Simulation summary

r²SCAN+U predicts that FeF$_2$ (iron fluoride) (space group C2/m) has a B/G of 2.88, a P-wave velocity V$_P$ of 4.37 km/s, a transverse wave speed c$_T$ of 2.13 km/s, an average speed of sound of 2.39 km/s, a Debye temp. of 305 K and a minimum lattice thermal conductivity of 0.88 W m⁻¹ K⁻¹. When FeF2 (P42/mnm) is measured, the Debye temperature is 298 K (powder, bulk sample, from Mössbauer data, Mössbauer spectroscopy). r2SCAN predicts that Ti4InSnN2 (space group P-6m2) (remark: metallic, and in good metals electrons carry most of the heat) has a B/G of 1.78, a P-wave velocity V$_P$ of 6.34 km/s, a transverse wave speed c$_T$ of 3.60 km/s, an average speed of sound of 4.00 km/s, a Debye temp. of 491 K and a minimum lattice thermal conductivity of 1.3 W m⁻¹ K⁻¹. r²SCAN+U predicts that SrFeIrO6 (space group P312) has a B/G of 2.38, a P-wave velocity V$_P$ of 5.14 km/s, a transverse wave speed c$_T$ of 2.67 km/s, an average speed of sound of 2.99 km/s, a Debye temp. of 372 K and a minimum lattice thermal conductivity of 1.0 W m⁻¹ K⁻¹. r2SCAN predicts that Dy$_2$Be$_2$GeO$_7$ (space group P$\bar{4}$2$_1$m) has a B/G of 1.88, a P-wave velocity V$_P$ of 6.55 km/s, a transverse wave speed c$_T$ of 3.65 km/s, an average speed of sound of 4.07 km/s, a Debye temp. of 547 K and a minimum lattice thermal conductivity of 1.6 W m⁻¹ K⁻¹. r2SCAN predicts that CrBON (space group Pmc21) has a B/G of 1.80, a P-wave velocity V$_P$ of 8.41 km/s, a transverse wave speed c$_T$ of 4.75 km/s, an average speed of sound of 5.28 km/s, a Debye temp. of 775 K and a minimum lattice thermal conductivity of 2.4 W m⁻¹ K⁻¹. r2SCAN predicts that ordered AgGa$_{0.5}$Al$_{0.5}$O$_2$ (space group I$\bar{4}$) has a B/G of 5.68, a P-wave velocity V$_P$ of 4.99 km/s, a transverse wave speed c$_T$ of 1.88 km/s, an average speed of sound of 2.14 km/s, a Debye temp. of 270 K and a minimum lattice thermal conductivity of 0.88 W m⁻¹ K⁻¹. r²SCAN+rVV10 gives B3 MgSe a B/G of 2.95, a P-wave velocity V$_P$ of 4.73 km/s, a transverse wave speed c$_T$ of 2.28 km/s, an average speed of sound of 2.57 km/s, a Debye temp. of 258 K and a minimum lattice thermal conductivity of 0.59 W m⁻¹ K⁻¹. r2SCAN gives ErV6Sn6 (space group P6/mmm) (remark: metallic, and in good metals electrons carry most of the heat) a B/G of 1.47, a P-wave velocity V$_P$ of 5.47 km/s, a transverse wave speed c$_T$ of 3.26 km/s, an average speed of sound of 3.61 km/s, a Debye temp. of 408 K and a minimum lattice thermal conductivity of 0.96 W m⁻¹ K⁻¹. r2SCAN gives SrNi2GeP (space group I4mm) (remark: metallic, and in good metals electrons carry most of the heat) a B/G of 1.47, a P-wave velocity V$_P$ of 4.56 km/s, a transverse wave speed c$_T$ of 2.73 km/s, an average speed of sound of 3.02 km/s, a Debye temp. of 350 K and a minimum lattice thermal conductivity of 0.85 W m⁻¹ K⁻¹. r2SCAN predicts that intermetallic ScMg$_5$Au$_6$ (space group Immm) (remark: metallic, and in good metals electrons carry most of the heat) has a B/G of 2.69, a P-wave velocity V$_P$ of 3.68 km/s, a transverse wave speed c$_T$ of 1.83 km/s, an average speed of sound of 2.06 km/s, a Debye temp. of 234 K and a minimum lattice thermal conductivity of 0.60 W m⁻¹ K⁻¹. r2SCAN gives Ba$_2$PtHfO$_6$ (barium platinum hafnium oxide) (space group Fm$\bar{3}$m) a B/G of 1.74, a P-wave velocity V$_P$ of 5.91 km/s, a transverse wave speed c$_T$ of 3.37 km/s, an average speed of sound of 3.75 km/s, a Debye temp. of 466 K and a minimum lattice thermal conductivity of 1.2 W m⁻¹ K⁻¹. r²SCAN+rVV10 predicts that LaYTe$_2$ (lanthanum yttrium telluride) (space group R$\bar{3}$m) (remark: metallic, and in good metals electrons carry most of the heat) has a B/G of 2.62, a P-wave velocity V$_P$ of 3.89 km/s, a transverse wave speed c$_T$ of 1.96 km/s, an average speed of sound of 2.20 km/s, a Debye temp. of 208 K and a minimum lattice thermal conductivity of 0.44 W m⁻¹ K⁻¹. r2SCAN gives MgSe2O7 (space group P-1) a B/G of 1.64, a P-wave velocity V$_P$ of 4.00 km/s, a transverse wave speed c$_T$ of 2.32 km/s, an average speed of sound of 2.57 km/s, a Debye temp. of 310 K and a minimum lattice thermal conductivity of 0.79 W m⁻¹ K⁻¹. r2SCAN predicts that GdZnAsO (space group P4/nmm) has a B/G of 1.99, a P-wave velocity V$_P$ of 4.27 km/s, a transverse wave speed c$_T$ of 2.34 km/s, an average speed of sound of 2.61 km/s, a Debye temp. of 299 K and a minimum lattice thermal conductivity of 0.74 W m⁻¹ K⁻¹. r2SCAN gives SrIr$_2$As$_2$ (strontium iridium arsenide) (space group I4/mmm) (remark: metallic, and in good metals electrons carry most of the heat) a B/G of 2.60, a P-wave velocity V$_P$ of 4.33 km/s, a transverse wave speed c$_T$ of 2.18 km/s, an average speed of sound of 2.45 km/s, a Debye temp. of 271 K and a minimum lattice thermal conductivity of 0.67 W m⁻¹ K⁻¹. r2SCAN predicts that intermetallic BaAg$_2$Ga$_5$ (space group Immm) (remark: metallic, and in good metals electrons carry most of the heat) has a B/G of 2.53, a P-wave velocity V$_P$ of 3.62 km/s, a transverse wave speed c$_T$ of 1.84 km/s, an average speed of sound of 2.06 km/s, a Debye temp. of 222 K and a minimum lattice thermal conductivity of 0.53 W m⁻¹ K⁻¹. r2SCAN predicts that Cs3Mo2O7Br (space group P63/mmc) has a B/G of 2.12, a P-wave velocity V$_P$ of 2.96 km/s, a transverse wave speed c$_T$ of 1.59 km/s, an average speed of sound of 1.78 km/s, a Debye temp. of 187 K and a minimum lattice thermal conductivity of 0.42 W m⁻¹ K⁻¹. r²SCAN+rVV10 gives inverse perovskite K$_3$AuO a B/G of 1.72, a P-wave velocity V$_P$ of 3.25 km/s, a transverse wave speed c$_T$ of 1.86 km/s, an average speed of sound of 2.07 km/s, a Debye temp. of 203 K and a minimum lattice thermal conductivity of 0.42 W m⁻¹ K⁻¹. r2SCAN gives intermetallic Sr$_2$Ca$_6$Rh (space group Fm$\bar{3}$m) (remark: metallic, and in good metals electrons carry most of the heat) a B/G of 1.91, a P-wave velocity V$_P$ of 3.52 km/s, a transverse wave speed c$_T$ of 1.96 km/s, an average speed of sound of 2.18 km/s, a Debye temp. of 188 K and a minimum lattice thermal conductivity of 0.35 W m⁻¹ K⁻¹. r2SCAN gives Bi$_2$Cu$_2$ZrO$_4$Se$_2$ (space group I4/mmm) a B/G of 2.19, a P-wave velocity V$_P$ of 4.68 km/s, a transverse wave speed c$_T$ of 2.49 km/s, an average speed of sound of 2.78 km/s, a Debye temp. of 333 K and a minimum lattice thermal conductivity of 0.87 W m⁻¹ K⁻¹. r²SCAN+U predicts that ordered Sr$_{0.25}$Ca$_{0.75}$VO$_3$ (space group Pm) has a B/G of 1.88, a P-wave velocity V$_P$ of 8.24 km/s, a transverse wave speed c$_T$ of 4.59 km/s, an average speed of sound of 5.12 km/s, a Debye temp. of 685 K and a minimum lattice thermal conductivity of 2.0 W m⁻¹ K⁻¹. r²SCAN+rVV10 predicts that Y$_3$InO (yttrium indium oxide) (space group P1) (remark: metallic, and in good metals electrons carry most of the heat) has a B/G of 1.93, a P-wave velocity V$_P$ of 4.33 km/s, a transverse wave speed c$_T$ of 2.40 km/s, an average speed of sound of 2.67 km/s, a Debye temp. of 271 K and a minimum lattice thermal conductivity of 0.59 W m⁻¹ K⁻¹. r2SCAN predicts that Na4Li5(BO3)3 (space group C2/c) has a B/G of 2.34, a P-wave velocity V$_P$ of 6.74 km/s, a transverse wave speed c$_T$ of 3.51 km/s, an average speed of sound of 3.93 km/s, a Debye temp. of 544 K and a minimum lattice thermal conductivity of 1.7 W m⁻¹ K⁻¹. r²SCAN+rVV10 gives ZrSe2S (space group P21/m) a B/G of 1.73, a P-wave velocity V$_P$ of 3.74 km/s, a transverse wave speed c$_T$ of 2.14 km/s, an average speed of sound of 2.38 km/s, a Debye temp. of 250 K and a minimum lattice thermal conductivity of 0.56 W m⁻¹ K⁻¹. r2SCAN predicts that intermetallic MgRu$_4$Sn$_3$ (space group I4/mmm) (remark: metallic, and in good metals electrons carry most of the heat) has a B/G of 1.81, a P-wave velocity V$_P$ of 5.59 km/s, a transverse wave speed c$_T$ of 3.15 km/s, an average speed of sound of 3.50 km/s, a Debye temp. of 415 K and a minimum lattice thermal conductivity of 1.0 W m⁻¹ K⁻¹. r2SCAN gives Sr$_8$CoMn$_2$N$_8$ (strontium cobalt manganese nitride) (space group C2/m) (remark: metallic, and in good metals electrons carry most of the heat) a B/G of 1.89, a P-wave velocity V$_P$ of 5.00 km/s, a transverse wave speed c$_T$ of 2.79 km/s, an average speed of sound of 3.10 km/s, a Debye temp. of 348 K and a minimum lattice thermal conductivity of 0.83 W m⁻¹ K⁻¹. r2SCAN gives marcasite-type OsP2 (space group Pnnm) a B/G of 1.30, a P-wave velocity V$_P$ of 6.92 km/s, a transverse wave speed c$_T$ of 4.26 km/s, an average speed of sound of 4.70 km/s, a Debye temp. of 571 K and a minimum lattice thermal conductivity of 1.4 W m⁻¹ K⁻¹. r2SCAN gives SrZrNbIr2 (space group I-4m2) (remark: metallic, and in good metals electrons carry most of the heat) a B/G of 2.90, a P-wave velocity V$_P$ of 4.42 km/s, a transverse wave speed c$_T$ of 2.15 km/s, an average speed of sound of 2.41 km/s, a Debye temp. of 256 K and a minimum lattice thermal conductivity of 0.62 W m⁻¹ K⁻¹. r²SCAN+rVV10 gives C6H12O (space group Pc) a B/G of 1.69, a P-wave velocity V$_P$ of 4.16 km/s, a transverse wave speed c$_T$ of 2.39 km/s, an average speed of sound of 2.66 km/s, a Debye temp. of 405 K and a minimum lattice thermal conductivity of 1.3 W m⁻¹ K⁻¹. r2SCAN predicts that Au2PtIn (space group P4/mmm) (remark: metallic, and in good metals electrons carry most of the heat) has a B/G of 11.3, a P-wave velocity V$_P$ of 3.27 km/s, a transverse wave speed c$_T$ of 0.92 km/s, an average speed of sound of 1.05 km/s, a Debye temp. of 120 K and a minimum lattice thermal conductivity of 0.42 W m⁻¹ K⁻¹. r2SCAN gives NiSe (nickel selenide) (space group R3m) (remark: metallic, and in good metals electrons carry most of the heat) a B/G of 1.44, a P-wave velocity V$_P$ of 4.47 km/s, a transverse wave speed c$_T$ of 2.69 km/s, an average speed of sound of 2.97 km/s, a Debye temp. of 351 K and a minimum lattice thermal conductivity of 0.86 W m⁻¹ K⁻¹. r2SCAN gives intermetallic HfCo$_4$Al$_3$ (space group P4/mmm) (remark: metallic, and in good metals electrons carry most of the heat) a B/G of 1.48, a P-wave velocity V$_P$ of 6.24 km/s, a transverse wave speed c$_T$ of 3.72 km/s, an average speed of sound of 4.12 km/s, a Debye temp. of 527 K and a minimum lattice thermal conductivity of 1.4 W m⁻¹ K⁻¹.